Compound & Theory & Result \\
\hline
C$_{2}$H$_{5}$ on Al/Sc-terminated Al$_{3}$Sc(111) & rev-vdW-DF2 & nearest surface Al distance from adsorbate C 2.14 Å; nearest surface Sc distance from adsorbate C 2.46 Å; longest C-H bond length in the adsorbate 1.12 Å; d_C–C of the adsorbed species 1.53 Å \\
adsorbed cyclo[CCH$_{2}$CH$_{2}$CHCHCH$_{2}$CH$_{2}$CH] on the Al-terminated θ-CuAl$_{2}$(001) surface & rev-vdW-DF2 & nearest surface Al distance from adsorbate C 2.02 Å; longest intra-adsorbate C-C bond length 1.56 Å \\
CHCC* on Al-terminated RuAl(100) & rev-vdW-DF2 & nearest surface Al distance from adsorbate C 2.04 Å; longest intra-adsorbate C-C bond length 1.36 Å; adsorbate C–H bond length 1.10 Å \\
CH$_{3}$C* on Al-terminated Al$_{3}$Ta(110) & rev-vdW-DF2 & nearest surface Al distance from adsorbate C 1.97 Å; nearest surface Ta distance from adsorbate C 2.23 Å; d_C–C of the adsorbed species 1.52 Å; longest C-H bond length in the adsorbate 1.11 Å \\